Simulation summary

| compound | case | functional | remark | result |
|---|---|---|---|---|
| Ge–Si bond cleavage in GeH₂(OH)-SiH₃ (a cluster model of SiGe) by NH₂O⁻ in aqueous solution | microsolvated by 3 extra waters, 1 mol/L etchant, associative route | r2SCAN-D4/SMD//B3LYP-D4 | this method missed its lab check | Gibbs energy of the reactant complex relative to the separated reactants (25 °C) 1.9 kJ/mol; Gibbs energy of the first transition state relative to the separated reactants (Ge-O forms and H transfer, 25 °C) 18.6 kJ/mol; Gibbs energy of the first intermediate relative to the separated reactants (adduct, 25 °C) 4.3 kJ/mol; Gibbs energy of the second transition state relative to the separated reactants (Ge-Si breaks, 25 °C) 85.4 kJ/mol; Gibbs energy of the second intermediate relative to the separated reactants (with the bond broken and a new group on the center, 25 °C) 69.5 kJ/mol; Gibbs energy of the third transition state relative to the separated reactants (H transfer, 25 °C) 71.4 kJ/mol |
| reaction of aqueous HF with SiH(SiH₃)₂-H (a cluster model of silicon) that breaks the Si-H bond | microsolvated by 2 extra waters, 1 mol/L etchant, associative route | ωB97M-V/C-PCM//B3LYP-D4 | this method missed its lab check | Gibbs energy of the reactant complex relative to the separated reactants (25 °C) 35.9 kJ/mol; Gibbs energy of the first transition state relative to the separated reactants (Si-F forms and 2 H transfers, 25 °C) 139.7 kJ/mol; Gibbs energy of the intermediate relative to the separated reactants (adduct, 25 °C) 134.3 kJ/mol; Gibbs energy of the product complex relative to the separated reactants (25 °C) -34.4 kJ/mol |
| the aqueous cleavage of the Mo-O bond of MoO2(OH)-OMoO2OH (a cluster model of MoO3) by OH⁻ | 6 further explicit waters, etchant at 1 mol/L, hydrolysis | r2SCAN-D4/SMD//B3LYP-D4 | this method missed its lab check; includes the metal's uptake of water; the metal may hold too few waters; forms with a further bridge, which can be much lower, were left out | Gibbs energy of the reactant complex relative to the separated reactants (25 °C) -107.5 kJ/mol; Gibbs energy of the transition state relative to the separated reactants (Mo-O breaks, 25 °C) -79.8 kJ/mol; Gibbs energy of the product complex relative to the separated reactants (25 °C) -100.6 kJ/mol |
| Hf–N bond breaking by acid (H₃O⁺) hydrolysis at an oxidized hafnium nitride surface in water (cluster model: Hf(OH)₃-NH₂) | 1 M etchant, +3 explicit H2O, hydrolytic cleavage | r2SCAN-D4/SMD//B3LYP-D4 | this method missed its lab check; includes the metal's uptake of water; the metal may hold too few waters | Gibbs energy of the reactant complex relative to the separated reactants (25 °C) -132.4 kJ/mol; Gibbs energy of the transition state relative to the separated reactants (Hf-N breaks, 25 °C) -88.8 kJ/mol; Gibbs energy of the product complex relative to the separated reactants (25 °C) -149.1 kJ/mol |
| H₃PO₄-induced splitting of Si(OH)₃-OSiH₃ (SiO₂ model cluster) at its Si–O bond under aqueous conditions | 1 extra explicit H2O, 1 M etchant, associative mechanism | ωB97M-V/SMD//B3LYP-D4 | this method missed its lab check | Gibbs energy of the reactant complex relative to the separated reactants (25 °C) 14.6 kJ/mol; Gibbs energy of the first transition state relative to the separated reactants (Si-O forms, 25 °C) 44.7 kJ/mol; Gibbs energy of the first intermediate relative to the separated reactants (adduct, 25 °C) 42.4 kJ/mol; Gibbs energy of the second transition state relative to the separated reactants (H transfer, 25 °C) 76.8 kJ/mol; Gibbs energy of the second intermediate relative to the separated reactants (adduct, 25 °C) 56.6 kJ/mol; Gibbs energy of the third transition state relative to the separated reactants (Si-O breaks, 25 °C) 60.4 kJ/mol |
| OH⁻-induced splitting of the Si–N bond of the water-solvated silicon nitride cluster Si(OH)₃-NHSiF₃ | microsolvated by 3 extra waters, 1 mol/L etchant, associative route | PBE0-D3(BJ)/SMD//B3LYP-D4 | this method missed its lab check | Gibbs energy of the reactant complex relative to the separated reactants (25 °C) -25.4 kJ/mol; Gibbs energy of the first transition state relative to the separated reactants (Si-O forms and H transfer, 25 °C) 40.9 kJ/mol; Gibbs energy of the intermediate relative to the separated reactants (adduct, 25 °C) 9.6 kJ/mol; Gibbs energy of the product complex relative to the separated reactants (25 °C) -33.9 kJ/mol |
| silicon oxidation by aqueous H₂O₂ in the cluster approximation (Si-Si bond of SiH(SiH₃)₂-SiH₃) | no additional explicit waters, 1 M etchant, concerted oxidation | r2SCAN-D4/SMD//B3LYP-D4 | this method missed its lab check | Gibbs energy of the reactant complex relative to the separated reactants (25 °C) 24.9 kJ/mol; Gibbs energy of the transition state relative to the separated reactants (2 Si-O bonds form, Si-Si breaks and O-O breaks, 25 °C) 153.3 kJ/mol; Gibbs energy of the product complex relative to the separated reactants (25 °C) -451.3 kJ/mol |
| SiH₃-OH + H2O (H₃PO₄-assisted) in water, Si-O bond cleavage | microsolvated by 3 extra waters, 1 mol/L etchant, associative route | r2SCAN-D4/SMD//B3LYP-D4 | this method missed its lab check | Gibbs energy of the reactant complex relative to the separated reactants (25 °C) 9.9 kJ/mol; Gibbs energy of the intermediate relative to the separated reactants (adduct, 25 °C) 54.7 kJ/mol; Gibbs energy of the product complex relative to the separated reactants (25 °C) 14.2 kJ/mol |
| Ge-Ge bond oxidation of Ge(OH)₃-GeH₃ (germanium cluster model) by H₂O₂ with HCl in aqueous solution | 3 more explicit waters, c(etchant) = 1 mol/L, etchant preassembled, oxidation in multiple steps | LC-ωPBE-D3(BJ)/SMD//B3LYP-D4 | this method missed its lab check | Gibbs energy of the reactant complex relative to the separated reactants (25 °C) 16.7 kJ/mol; Gibbs energy of the first transition state relative to the separated reactants (Ge-Cl forms and Ge-Ge breaks, 25 °C) 61.7 kJ/mol; Gibbs energy of the intermediate relative to the separated reactants (with the bond broken and nothing in its place, 25 °C) 56.0 kJ/mol; Gibbs energy of the second transition state relative to the separated reactants (2 Ge-O bonds form, Ge-Cl breaks and O-O breaks, 25 °C) 156.7 kJ/mol; Gibbs energy of the product complex relative to the separated reactants (25 °C) -360.6 kJ/mol |
| Si-Si bond cleavage in SiH₂(NH₂)-SiH₃ by HF₂⁻ in aqueous solution (Si-rich SiN_x cluster model) | microsolvated by 3 extra waters, 1 mol/L etchant, associative route | r2SCAN-D4/SMD//B3LYP-D4 | this method missed its lab check | Gibbs energy of the reactant complex relative to the separated reactants (25 °C) 24.1 kJ/mol; Gibbs energy of the first transition state relative to the separated reactants (Si-F forms, 25 °C) 35.3 kJ/mol; Gibbs energy of the first intermediate relative to the separated reactants (adduct, 25 °C) -20.1 kJ/mol; Gibbs energy of the second transition state relative to the separated reactants (Si-F forms, 25 °C) 6.1 kJ/mol; Gibbs energy of the second intermediate relative to the separated reactants (adduct, 25 °C) -19.6 kJ/mol; Gibbs energy of the third transition state relative to the separated reactants (Si-Si breaks, 25 °C) 10.9 kJ/mol |
| HF-mediated Ge-F bond rupture of Ge(OH)₃-F with H₃O⁺, in water | 3 additional explicit water molecules, 1 M preassociated etchant, associative pathway | LC-ωPBE-D3(BJ)/SMD//B3LYP-D4 | this method missed its lab check | Gibbs energy of the reactant complex relative to the separated reactants (25 °C) 26.5 kJ/mol; Gibbs energy of the first transition state relative to the separated reactants (Ge-F forms and H transfer, 25 °C) 41.1 kJ/mol; Gibbs energy of the intermediate relative to the separated reactants (adduct, 25 °C) 15.9 kJ/mol; Gibbs energy of the second transition state relative to the separated reactants (Ge-F breaks and H transfer, 25 °C) 37.8 kJ/mol; Gibbs energy of the product complex relative to the separated reactants (25 °C) 27.9 kJ/mol |
| H₃O⁺-assisted hydrolysis of Sn(OH)₃–OSn(OH)₃ (a cluster mimicking SnO₂) at the Sn–O bond in water | 1 M etchant, +3 explicit H2O, hydrolytic cleavage | r2SCAN-D4/SMD//B3LYP-D4 | this method missed its lab check; includes the metal's uptake of water; the metal may hold too few waters; forms with a further bridge, which can be much lower, were left out | Gibbs energy of the reactant complex relative to the separated reactants (25 °C) -99.0 kJ/mol; Gibbs energy of the transition state relative to the separated reactants (Sn-O breaks, 25 °C) -54.4 kJ/mol |
| aqueous cleavage of the Si-O bond of SiF₂-O in the ring SiF₂O(SiH₂O)₃ (a cluster model of SiO₂) by H₃PO₄ | microsolvated by 3 extra waters, 1 mol/L etchant, associative route | PBE0-D3(BJ)/SMD//B3LYP-D4 | this method missed its lab check | Gibbs energy of the reactant complex relative to the separated reactants (25 °C) 20.3 kJ/mol; Gibbs energy of the first transition state relative to the separated reactants (Si-O forms, 25 °C) 25.9 kJ/mol; Gibbs energy of the first intermediate relative to the separated reactants (adduct, 25 °C) 19.2 kJ/mol; Gibbs energy of the second intermediate relative to the separated reactants (adduct, 25 °C) 52.0 kJ/mol; Gibbs energy of the third transition state relative to the separated reactants (Si-O breaks, 25 °C) 59.5 kJ/mol; Gibbs energy of the product complex relative to the separated reactants (25 °C) 28.6 kJ/mol |
| the aqueous cleavage of the Si-H bond of SiH(SiH3)(OH)-H (a cluster model of silicon) by OH⁻ | 3 further explicit waters, etchant at 1 mol/L, associative path | LC-ωPBE-D3(BJ)/SMD//B3LYP-D4 | this method missed its lab check | Gibbs energy of the reactant complex relative to the separated reactants (25 °C) -6.5 kJ/mol; Gibbs energy of the first transition state relative to the separated reactants (Si-O forms, 25 °C) 43.8 kJ/mol; Gibbs energy of the first intermediate relative to the separated reactants (adduct, 25 °C) 19.0 kJ/mol; Gibbs energy of the second transition state relative to the separated reactants (Si-H breaks, 25 °C) 47.6 kJ/mol; Gibbs energy of the second intermediate relative to the separated reactants (with the bond broken and a new group on the center, 25 °C) 20.0 kJ/mol; Gibbs energy of the product complex relative to the separated reactants (25 °C) -76.9 kJ/mol |
| H₃O⁺-assisted hydrolysis of Ge(SiH₃)₃–OH (a cluster mimicking SiGe) at the Ge–O bond in water | microsolvated by 3 extra waters, 1 mol/L etchant, associative route | PBE0-D3(BJ)/SMD//B3LYP-D4 | this method missed its lab check | Gibbs energy of the reactant complex relative to the separated reactants (25 °C) 17.3 kJ/mol; Gibbs energy of the first transition state relative to the separated reactants (Ge-O forms and H transfer, 25 °C) 35.8 kJ/mol; Gibbs energy of the second transition state relative to the separated reactants (Ge-O breaks and H transfer, 25 °C) 32.8 kJ/mol; Gibbs energy of the product complex relative to the separated reactants (25 °C) 15.3 kJ/mol |
| aqueous In(NH₂)₂(NH₃)-NHIn(NH₂)₂(NH₃) + HF + H₃O⁺ reaction (In–N cleavage, InN cluster model) | reactants plus 3 explicit H2O, preformed etchant complex conc. 1 M, incoming group attaches to the metal first | ωB97M-V/C-PCM//B3LYP-D4 | this method missed its lab check; includes the metal's uptake of water; the metal may hold too few waters; forms with a further bridge, which can be much lower, were left out | Gibbs energy of the reactant complex relative to the separated reactants (25 °C) -410.4 kJ/mol; Gibbs energy of the first transition state relative to the separated reactants (In-F forms, 25 °C) -372.3 kJ/mol; Gibbs energy of the intermediate relative to the separated reactants (with the bond whole and a new group other than water on the metal, 25 °C) -428.8 kJ/mol; Gibbs energy of the second transition state relative to the separated reactants (In-N breaks, 25 °C) -345.7 kJ/mol; Gibbs energy of the product complex relative to the separated reactants (25 °C) -419.5 kJ/mol |
| aqueous SiH₂(GeH₃)-GeH₃ + HF + H₃O⁺ reaction (Si–Ge cleavage, SiGe cluster model) | 3 additional explicit water molecules, 1 M preassociated etchant, associative pathway | r2SCAN-D4/SMD//B3LYP-D4 | this method missed its lab check | Gibbs energy of the reactant complex relative to the separated reactants (25 °C) 28.3 kJ/mol; Gibbs energy of the first intermediate relative to the separated reactants (adduct, 25 °C) 111.9 kJ/mol; Gibbs energy of the second intermediate relative to the separated reactants (with the bond broken and a new group on the center, 25 °C) 133.1 kJ/mol; Gibbs energy of the product complex relative to the separated reactants (25 °C) -21.1 kJ/mol |
| the aqueous oxidation of the Si-H bond of Si(SiH3)3-H (a cluster model of silicon) by H2O2 | 4 further explicit waters, etchant at 1 mol/L, multistep oxidation | PBE0-D3(BJ)/SMD//B3LYP-D4 | this method missed its lab check | Gibbs energy of the reactant complex relative to the separated reactants (25 °C) 28.0 kJ/mol; Gibbs energy of the first transition state relative to the separated reactants (Si-O forms and H transfer, 25 °C) 106.8 kJ/mol; Gibbs energy of the intermediate relative to the separated reactants (adduct, 25 °C) 101.7 kJ/mol; Gibbs energy of the second transition state relative to the separated reactants (H-O forms, Si-H breaks and O-O breaks, 25 °C) 131.2 kJ/mol; Gibbs energy of the product complex relative to the separated reactants (25 °C) -376.4 kJ/mol |
| peracetic acid (PAA) oxidation of the Si–Si bond of the Si model cluster Si(OH)₃–SiF₃ in aqueous solution | 3 more waters included explicitly, 1 mol dm⁻³ etchant, oxidation proceeds stepwise | ωB97M-V/C-PCM//B3LYP-D4 | this method missed its lab check | Gibbs energy of the reactant complex relative to the separated reactants (25 °C) 9.2 kJ/mol; Gibbs energy of the first transition state relative to the separated reactants (Si-O forms and H transfer, 25 °C) 32.0 kJ/mol; Gibbs energy of the intermediate relative to the separated reactants (with the bond whole, 25 °C) 17.5 kJ/mol; Gibbs energy of the second transition state relative to the separated reactants (Si-O forms, Si-Si breaks, O-O breaks and H transfer, 25 °C) 40.5 kJ/mol; Gibbs energy of the product complex relative to the separated reactants (25 °C) -571.8 kJ/mol |
| aqueous SiF₃-NHCH₃ + HF + H₃O⁺ reaction (Si–N cleavage, SiCN cluster model) | 3 additional explicit water molecules, 1 M preassociated etchant, associative pathway | DLPNO-CCSD(T)/CBS//B3LYP-D4 plus ωB97M-V/SMD solvation | this method missed its lab check | Gibbs energy of the reactant complex relative to the separated reactants (25 °C) 31.8 kJ/mol; Gibbs energy of the first intermediate relative to the separated reactants (adduct, 25 °C) -37.2 kJ/mol; Gibbs energy of the second intermediate relative to the separated reactants (adduct, 25 °C) -75.1 kJ/mol; Gibbs energy of the third transition state relative to the separated reactants (Si-N breaks and H transfer, 25 °C) -1.1 kJ/mol; Gibbs energy of the product complex relative to the separated reactants (25 °C) -115.5 kJ/mol |
| HF attack in aqueous solution that breaks the Si–Si bond of the silicon model compound SiH₃-SiH₃ | microsolvated by 2 extra waters, 1 mol/L etchant, associative route | r2SCAN-D4/SMD//B3LYP-D4 | this method missed its lab check | Gibbs energy of the reactant complex relative to the separated reactants (25 °C) 28.6 kJ/mol; Gibbs energy of the first transition state relative to the separated reactants (Si-F forms and 2 H transfers, 25 °C) 109.6 kJ/mol; Gibbs energy of the intermediate relative to the separated reactants (adduct, 25 °C) 102.9 kJ/mol; Gibbs energy of the second transition state relative to the separated reactants (Si-Si breaks and H transfer, 25 °C) 108.4 kJ/mol; Gibbs energy of the product complex relative to the separated reactants (25 °C) -53.3 kJ/mol |
| Ge-Ge bond oxidation of Ge(GeH₃)₃-GeH₃ (germanium cluster model) by H₂O₂ with HF in aqueous solution | microsolvated by 3 additional waters, 1 M etchant with its components preassociated, oxidation in a single step | ωB97M-V/C-PCM//B3LYP-D4 | this method missed its lab check | Gibbs energy of the reactant complex relative to the separated reactants (25 °C) 46.8 kJ/mol; Gibbs energy of the product complex relative to the separated reactants (25 °C) -307.4 kJ/mol |
| HF cleavage of Si-C in SiF₃-CH₂F(aq), a cluster model of a low-κ film as made or after plasma | microsolvated by 3 extra waters, 1 mol/L etchant, associative route | ωB97M-V/SMD//B3LYP-D4 | this method missed its lab check | Gibbs energy of the reactant complex relative to the separated reactants (25 °C) 24.1 kJ/mol; Gibbs energy of the first transition state relative to the separated reactants (Si-F forms, Si-O forms and H transfer, 25 °C) 57.8 kJ/mol; Gibbs energy of the intermediate relative to the separated reactants (adduct, 25 °C) 18.8 kJ/mol; Gibbs energy of the second transition state relative to the separated reactants (Si-C breaks and H transfer, 25 °C) 118.6 kJ/mol; Gibbs energy of the product complex relative to the separated reactants (25 °C) -106.9 kJ/mol |
| OH⁻-mediated Si–Ge bond breaking with N(CH₃)₄⁺ participation in the SiGe model compound Si(OH)₃-GeH₃ in water | 3 additional explicit water molecules, 1 M preassociated etchant, associative pathway | r2SCAN-D4/SMD//B3LYP-D4 | this method missed its lab check | Gibbs energy of the reactant complex relative to the separated reactants (25 °C) -29.6 kJ/mol; Gibbs energy of the first transition state relative to the separated reactants (Si-O forms, 25 °C) 30.3 kJ/mol; Gibbs energy of the first intermediate relative to the separated reactants (adduct, 25 °C) -0.1 kJ/mol; Gibbs energy of the second transition state relative to the separated reactants (Si-Ge breaks, 25 °C) 4.2 kJ/mol; Gibbs energy of the second intermediate relative to the separated reactants (with the bond broken and a new group on the center, 25 °C) -55.3 kJ/mol; Gibbs energy of the third transition state relative to the separated reactants (H transfer, 25 °C) -46.9 kJ/mol |
| Si–C bond cleavage in the low-k organosilicate cluster model Si(OSiH₃)(OH)₂–CH₃ by two HF molecules in aqueous solution | 3 additional explicit water molecules, 1 M preassociated etchant, associative pathway | LC-ωPBE-D3(BJ)/SMD//B3LYP-D4 | this method missed its lab check | Gibbs energy of the reactant complex relative to the separated reactants (25 °C) 23.5 kJ/mol; Gibbs energy of the first transition state relative to the separated reactants (Si-F forms and 2 H transfers, 25 °C) 78.4 kJ/mol; Gibbs energy of the intermediate relative to the separated reactants (adduct, 25 °C) 58.0 kJ/mol; Gibbs energy of the second transition state relative to the separated reactants (Si-C breaks and 2 H transfers, 25 °C) 172.9 kJ/mol; Gibbs energy of the product complex relative to the separated reactants (25 °C) -78.6 kJ/mol |
| the aqueous cleavage of the Si-N bond of Si(OH)3-NHSi(NH2)3 (a cluster model of silicon nitride) by water | 3 further explicit waters, in pure water, associative path | ωB97M-V/C-PCM//B3LYP-D4 | this method missed its lab check | Gibbs energy of the reactant complex relative to the separated reactants (25 °C) 8.1 kJ/mol; Gibbs energy of the first transition state relative to the separated reactants (Si-O forms and H transfer, 25 °C) 73.8 kJ/mol; Gibbs energy of the first intermediate relative to the separated reactants (adduct, 25 °C) 42.7 kJ/mol; Gibbs energy of the second transition state relative to the separated reactants (H transfer, 25 °C) 84.2 kJ/mol; Gibbs energy of the second intermediate relative to the separated reactants (adduct, 25 °C) 30.5 kJ/mol; Gibbs energy of the third transition state relative to the separated reactants (Si-N breaks, 25 °C) 29.0 kJ/mol |
| aqueous cleavage of the Si-Ge bond of SiH2-Ge on an edge of a ten-atom cage cut from silicon and capped with H, as on a (100) face, with Si elsewhere (a cluster model of SiGe) by HF | microsolvated by 3 extra waters, 1 mol/L etchant, associative route | ωB97M-V/C-PCM//B3LYP-D4 | this method missed its lab check | Gibbs energy of the reactant complex relative to the separated reactants (25 °C) 38.3 kJ/mol; Gibbs energy of the first transition state relative to the separated reactants (Si-F forms and H transfer, 25 °C) 95.6 kJ/mol; Gibbs energy of the first intermediate relative to the separated reactants (adduct, 25 °C) 89.6 kJ/mol; Gibbs energy of the second intermediate relative to the separated reactants (with the bond broken and a new group on the center, 25 °C) 97.2 kJ/mol; Gibbs energy of the third transition state relative to the separated reactants (2 H transfers, 25 °C) 88.7 kJ/mol; Gibbs energy of the product complex relative to the separated reactants (25 °C) -12.1 kJ/mol |
| oxidative attack of H₂O₂ together with HF on the Si–Si bond of the silicon model cluster SiH₂(OH)-SiH₃ in water | 3 more explicit waters, c(etchant) = 1 mol/L, etchant preassembled, oxidation in multiple steps | PBE0-D3(BJ)/SMD//B3LYP-D4 | this method missed its lab check | Gibbs energy of the reactant complex relative to the separated reactants (25 °C) 11.4 kJ/mol; Gibbs energy of the first transition state relative to the separated reactants (Si-O forms and 5 H transfers, 25 °C) 58.5 kJ/mol; Gibbs energy of the intermediate relative to the separated reactants (adduct, 25 °C) 40.9 kJ/mol; Gibbs energy of the second transition state relative to the separated reactants (Si-O forms, Si-Si breaks, O-O breaks and 2 H transfers, 25 °C) 83.8 kJ/mol; Gibbs energy of the product complex relative to the separated reactants (25 °C) -499.2 kJ/mol |
| Hf–O bond cleavage in Hf(OH)₃-OHf(OH)₃ (a cluster model of HfO₂) by H₂PO₄⁻ in aqueous solution | 3 extra explicit H2O, [etchant] = 1 M, incoming ligand coordinates to the metal first | ωB97M-V/SMD//B3LYP-D4 | this method missed its lab check; includes the metal's uptake of water; the metal may hold too few waters; forms with a further bridge, which can be much lower, were left out | Gibbs energy of the reactant complex relative to the separated reactants (25 °C) -96.5 kJ/mol; Gibbs energy of the first transition state relative to the separated reactants (Hf-O forms, 25 °C) -87.3 kJ/mol; Gibbs energy of the intermediate relative to the separated reactants (with the bond whole and a new group other than water on the metal, 25 °C) -145.6 kJ/mol; Gibbs energy of the second transition state relative to the separated reactants (Hf-O breaks and H transfer, 25 °C) -101.9 kJ/mol; Gibbs energy of the product complex relative to the separated reactants (25 °C) -116.5 kJ/mol |
| the aqueous cleavage of the Si-N bond of Si(NH2)3-NHSiH3 (a cluster model of silicon nitride) by water (helped by H3PO4) | 3 further explicit waters, etchant at 1 mol/L, associative path | PBE0-D3(BJ)/SMD//B3LYP-D4 | this method missed its lab check | Gibbs energy of the reactant complex relative to the separated reactants (25 °C) -24.7 kJ/mol; Gibbs energy of the first intermediate relative to the separated reactants (adduct, 25 °C) -26.9 kJ/mol; Gibbs energy of the second transition state relative to the separated reactants (2 H transfers, 25 °C) -22.1 kJ/mol; Gibbs energy of the second intermediate relative to the separated reactants (adduct, 25 °C) -71.2 kJ/mol; Gibbs energy of the third intermediate relative to the separated reactants (adduct, 25 °C) -47.8 kJ/mol |
| Si-N scission by HF with H₃PO₄ (aqueous, SiCN modeled as the cluster Si(CH₃)₂(NH₂)-NHSiH₃) | 3 additional explicit water molecules, 1 M preassociated etchant, associative pathway | LC-ωPBE-D3(BJ)/SMD//B3LYP-D4 | this method missed its lab check | Gibbs energy of the reactant complex relative to the separated reactants (25 °C) -32.8 kJ/mol; Gibbs energy of the first transition state relative to the separated reactants (Si-F forms and H transfer, 25 °C) 0.8 kJ/mol; Gibbs energy of the first intermediate relative to the separated reactants (adduct, 25 °C) -22.8 kJ/mol; Gibbs energy of the second intermediate relative to the separated reactants (adduct, 25 °C) -45.4 kJ/mol; Gibbs energy of the product complex relative to the separated reactants (25 °C) -52.7 kJ/mol |
| aqueous HF etching step breaking the Si-O bond of SiH(CH₃)₂-OSiH₃ (silylated oxide or low-k film cluster model) | microsolvated by 3 extra waters, 1 mol/L etchant, associative route | PBE0-D3(BJ)/SMD//B3LYP-D4 | this method missed its lab check | Gibbs energy of the reactant complex relative to the separated reactants (25 °C) 26.1 kJ/mol; Gibbs energy of the intermediate relative to the separated reactants (adduct, 25 °C) 83.7 kJ/mol; Gibbs energy of the second transition state relative to the separated reactants (Si-O breaks and 2 H transfers, 25 °C) 84.9 kJ/mol; Gibbs energy of the product complex relative to the separated reactants (25 °C) 21.9 kJ/mol |